Calculated properties

Zr$_2$NiS$_4$(010) surface (Cm) (9.1 Å film) was studied in SevenNet-l3i5 (machine-learned potential), where its surface formation energy equals 0.79 J/m2.
Within HSEsol, MnAuAg(110) surface (I4mm) (11.8 Å film) (remark: doubtful: it includes the strain energy of another functional's geometry) is found to have a surface formation energy of 1.10 J/m2.
Within PBEsol, the (010) surface plane of SrCuCo2F8 (Cmmm) (10.8 Å thick film) (remark: doubtful: the cell isn't fully relaxed) is found to have a surface formation energy of 0.30 J/m2.
The (110) surface of Zr3Fe2Cu (P4/mmm) (4.4 Å film) was studied in r²SCAN, where its surface formation energy equals 1.75 J/m2.
Within HSE06, Ca$_3$SeC$_3$(11-20) surface (P-6m2) (4.0 Å film) is found to have a surface formation energy of 0.62 J/m2.
Cu$_2$Sn$_3$(0001) surface (R-3c) (10.5 Å film) was studied in r²SCAN, where its surface formation energy equals 0.89 J/m2.
The (110) surface of Ti2Ni3Si4 (Cmce) (9.4 Å film) was studied in WC (remark: doubtful: it includes the strain energy of another functional's geometry), where its surface formation energy equals 2.18 J/m2.
Within PBEsol, LaTi$_2$Ga$_4$(100) surface (I4/mmm) (10.3 Å film) is found to have a surface formation energy of 1.52 J/m2.